Calculated properties

Within rev-vdW-DF2, F adsorbed on Ni/Si-terminated NiSi(010) (axis convention b < a < c, θ(F) = 1.7 nm⁻², most favourable site) is found to have a perpendicular height of fluorine measured from the outermost atoms of the clean surface of 1.56 Å, a nearest F–Si separation of 1.64 Å and a partial charge on F from Bader analysis of -0.86 e. Within rev-vdW-DF2, an interstitial F atom beneath the Mo(111) surface (F coverage 5.8 atoms/nm² (3 per cell), most weakly bound atom at its most stable subsurface site within 2.15 Å of the surface, the rest staying adsorbed) is found to have a perpendicular height of fluorine measured from the outermost atoms of the clean surface of -1.61 Å, a nearest F–Mo separation of 2.07 Å, a distance between F and its nearest F neighbour in the adsorbed layer of 3.87 Å and a partial charge on F from Bader analysis of -0.79 e. the transition state for F diffusion into the stepped Rh(211) surface (between the most favorable site in the first 2.15 Å below the surface and the most favorable one 2.15–4.3 Å down, 1.4 F atoms/nm²) was studied in rev-vdW-DF2 (remark: the saddle leads to a state with a displaced host atom), where its perpendicular height of fluorine measured from the outermost atoms of the clean surface equals -2.82 Å, its nearest F–Rh separation equals 2.03 Å and its partial charge on F from Bader analysis equals -0.64 e.